crystal, symmetry, case, method, remark, result
Co-doped polar orthorhombic Hf0.5Zr0.5O2 (Pca2₁) with Co on 3.12% of cation sites and charge-compensating vacancies on 1.56% of O sites, -, "zero stress, one Zr16Hf15CoO63 special quasirandom structure (SQS)", r2SCAN, not checked against measurements, "Hill average of the bulk modulus, KH 205 GPa; isotropic aggregate shear modulus, (GV + GR)/2 104 GPa"
anatase (titanium dioxide), -, "Fe dopant on a Ti site, charge +1, spin 3/2, about D2d symmetry, nucleus: Ti with 6 O at 1.88 to 2.01 Å, 3.04 Å from the atom with the most spin, mean of 4 alike", HSE06, "not checked against measurements; a lower, rearranged state exists", ⁴⁷Ti quadrupolar coupling constant 7.11 MHz; EFG asymmetry parameter η 0.07
cyclo[CH2CH2CH2CHCH]* → cyclo[CH2CH2CHCHCH]* + H* on the Si-terminated (111) surface of NiSi2, -, -, r2SCAN+rVV10//rev-vdW-DF2, not checked against measurements, reaction energy with each species adsorbed separately 0.15 eV
the reaction TiCpCl2* → TiCpCl* + Cl* on Si-terminated C54-TiSi2(111), -, -, rev-vdW-DF2, this method missed its lab check, activation energy from the adsorbed reactant 0.18 eV
"Pt(111), with a quarter layer of O in fcc hollows (2×2)", -, "reaction Ru(dmbd)(CO)3 → C9H9O3Ru* + H* (dissociative adsorption; dmbd = 2,3-dimethylbutadiene), 1.07 nm² simulation cell", RPBE//r2SCAN+rVV10, not checked against measurements; its electronic state is in doubt, "energy change on going from the separated reactants to the product 2.30 eV; energy change from the separated reactants to the product, at the best site located 1.42 eV"
a-In-Si-O with an In:Si atomic ratio of 14:1, -, -, r2SCAN, a learned potential made the glass; not checked against measurements, 4-fold coordinated Si fraction 92 %; 5-fold coordinated Si fraction 8 %
cubic aluminum antimonide (AlSb), "F-43m, no. 216", C interstitial, DD-RSH-CAM, -, nearest-neighbor C-Al distance (charge state +1) 1.95 Å; nearest-neighbor C-Al distance (charge state 0) 1.93 Å; nearest-neighbor C-Al distance (charge state -1) 1.95 Å; nearest-neighbor C-Al distance (charge state -2) 1.91 Å
a-In–Ga–Zn–O with cation ratio In:Ga:Zn = 5:1:3, -, "O atom (bonded to 3 In; 3.06 Å from the defect) at interstitial H (charge +1; as a hydroxyl; nearest metals In at 2.5 Å, In at 2.7 Å, Zn at 2.8 Å, In at 2.9 Å and In at 3.0 Å)", r2SCAN, such values missed their lab check; a learned potential made the glass, ¹⁷O QCC (C_Q) 4.84 MHz; EFG asymmetry parameter η 0.17